Crystal	Space group	Case	Method	Remark	Result
CoSi	No. 198	unsupported nanowire of diameter 1.21 nm with its axis along [100], made, 48 atoms/cell, cell formula Co24Si24	PBEsol on rescaled r2SCAN geometries	this method missed its lab check on elements' work functions	WF 4.71 eV
amorphous SiO2 surface with Si-CH3 species at an areal density of 4.1 nm⁻²	-	O atom (in OH; bonded to H, and to Si of the surface) of reacted OH (bonded to the surface, from which CH3 came loose), at a coverage of 0.69/nm²	r2SCAN+rVV10	one small patch, and a learned potential made the glass; other products may be lower	bond distance R(O–H) 0.96 Å; r(O_ads–Si_surf) 1.64 Å; height z (z = 0 at the top heavy atom of the adsorbate-free surface) -1.8 Å
gas-phase dissociative electron attachment e⁻ + Hf(NMe2)2(OH) → Hf(NMe2)(OH) + NMe2⁻	-	-	r2SCAN-D4//ωB97X-D3(BJ)	not checked against measurements	thermochemical threshold at 0 K 3.60 eV
HfO2 (Pca2₁)	-	+3% biaxial strain in the (011) plane of the film	r2SCAN+rVV10	not checked against measurements	a-axis length 5.388 Å; b-axis lattice constant 5.032 Å; c-axis length 5.077 Å
SiHOCH(CH2N(CH3)2)(CH3) adsorbed on the Si-terminated (111) surface of NiSi2	-	-	rev-vdW-DF2	-	net charge of the adsorbed species by Bader analysis 0.15 e; adsorption-induced work function shift Δφ for a surface area of 1.15 nm² per adsorbate -1.10 eV; highest-frequency harmonic mode of the adsorbate 3045 cm⁻¹
amorphous TiO2 with 4.1 OH per nm²	-	bis(ethylcyclopentadienyl)ruthenium adsorbed on a full inhibitor layer of (dimethylamino)trimethylsilane (bound by SiMe3(NMe2) + H* → SiC3H9* + C2H7N; 3.4 per nm²), 1.46 nm² cell	transition-state theory on r2SCAN+rVV10	not checked against measurements; one patch of a glass that a learned potential made; with estimated vibrations	Ea(molecular desorption, 250 °C) in the Arrhenius rate law 0.63 eV; log10 of the prefactor of molecular desorption in s⁻¹ at 250 °C 18.2; log10 of the first-order rate constant for molecular desorption in s⁻¹ at 150 °C 10.7; log10 of the first-order rate constant for molecular desorption in s⁻¹ at 250 °C 12.2
HfN	No. 225	random vacancies on the Hf sublattice, 5.8 defects per 100 lattice sites, i.e. 12% of the Hf sublattice	r2SCAN on PBEsol geometries	-	estimated relative weight of Hf states in the Fermi-level PDOS 82 %; estimated relative weight of N states in the Fermi-level PDOS 18 %
adsorbate-free amorphous InGaZnO4	-	etch step *In + *OH + HCl(g) → *In-Cl + H2O(g) (HCl turning OH into H2O, with its Cl going to In; once the site has reacted with 1 HCl), surface unit cell of 1.16 nm²	transition-state theory on RPBE//r2SCAN+rVV10	not checked against measurements; one patch of a glass that a learned potential made; the products lie above the transition state; the reference surface relaxed to a lower form	log10 of the rate per empty site in s⁻¹ for gas-phase reactant at 1 Torr crossing the barrier at 25 °C -0.1; log10 of the rate per empty site in s⁻¹ for gas-phase reactant at 1 Torr crossing the barrier at 250 °C 1.0; log10 of the rate per empty site in s⁻¹ for gas-phase reactant at 1 Torr crossing the barrier at 600 °C 1.6; lg(k/s⁻¹) at 25 °C, reactant already adsorbed 7.6
gas-phase reaction MoOCl4 + Si(NH2)(OSiH3)3 → MoO(NHSi(OSiH3)3)Cl3 + HCl	-	second reactant: a molecular model of an amino group on oxide; surface modeled: silicon oxynitride	PW6B95-D3(BJ)//ωB97X-D3(BJ)	not checked against measurements	Δ‡H at 298 K (singlet PES, referenced to separated reactants) 12.8 kJ mol⁻¹
gas-phase reaction TiCl2(OH)2 → TiCl(OH)2 + Cl	-	-	a collision-limit estimate on ωB97M(2)//PBE0-D3(BJ)	not checked against measurements	upper limit of log10 k∞ (k∞ in s⁻¹) at 200 °C -26.2; upper limit of log10 k∞ (k∞ in s⁻¹) at 300 °C -18.6; upper limit of log10 k∞ (k∞ in s⁻¹) at 400 °C -13.3
Rh5B4	No. 194	r2SCAN-relaxed structure	HSE06 + Boltzmann transport with a constant relaxation time	the same calculation in r2SCAN missed its lab check on Hall coefficients for a constant mean free path; a component's sign depends on the scattering that is assumed	ordinary Hall effect (OHE) coefficient in a weak a-axis magnetic field at 295 K (negative for electrons) 4.93 ×10⁻¹⁰ m³/C; ordinary part of the weak-field Hall coefficient at 295 K for H//c (RH < 0 if electron-like) -0.929 ×10⁻¹⁰ m³/C; 295 K ordinary Hall coeff. (low field, avg. over directions, − for electrons, + for holes) 2.97 ×10⁻¹⁰ m³/C
gaseous Cu(allyl)2	-	name: bis(allyl)copper	binary-encounter-Bethe (BEB) theory on Hartree-Fock orbitals with an ωB97M-V threshold	not checked against measurements; its ionization threshold is unsure; Hartree-Fock's electronic state may differ from DFT's	peak total electron-impact ionisation cross-section 17.3 Å²; E(σ_max) for electron-impact ionization 78 eV
wurtzite-type AlN with magnesium substituted on 8.33% and hafnium on 8.33% of the cation sites	-	single-domain (0001) epitaxial film, +1% biaxial strain, alloy modeled by one Al40Mg4Hf4N48 SQS	LDA	the same calculation in r2SCAN+rVV10 missed its lab check	out-of-plane d33,f of a substrate-clamped film 9.04 pm/V
neutral Ar atom interacting with a neutral Ca atom in vacuum	-	pair potential normalized to the Coulomb repulsion of the bare nuclei, lowest electronic state obtained	scalar-relativistic r2SCAN	not checked against measurements	interatomic screening function at 1.8 Å separation 0.00213; interatomic screening function at 2 Å separation 0.00116; interatomic screening function at 2.2 Å separation 0.000643; interatomic screening function at 2.4 Å separation 0.000380; interatomic screening function at 2.6 Å separation 0.000248; interatomic screening function at 2.8 Å separation 0.000179
the gas-phase reaction [AlCl2Br]2 → 2 AlCl2Br	-	-	a collision-limit estimate on ωB97M-V//PBE0-D3(BJ)	not checked against measurements	upper limit of log10 k∞ (k∞ in s⁻¹) at 200 °C 5.2; upper limit of log10 k∞ (k∞ in s⁻¹) at 300 °C 7.7; upper limit of log10 k∞ (k∞ in s⁻¹) at 400 °C 9.4
In-Ga-Zn oxide (amorphous, 1:3:6 metal atomic ratio)	-	H atom (neighbours Ga at 1.56 Å (which has 3 O), Zn at 2.08 Å (4 O); nearest O at 2.40 and 2.63 Å) at interstitial H (charge -1; as H on metal; nearest metals Ga at 1.6 Å, Zn at 2.1 Å, In at 2.7 Å, Zn at 3.2 Å and Ga at 3.3 Å)	r²SCAN	such values missed their lab check, which had only other elements; a learned potential made the glass; usually not the lowest form at this charge; includes a lasting rearrangement of the glass	²H quadrupole coupling constant C_Q 0.075 MHz; EFG asymmetry parameter η 0.12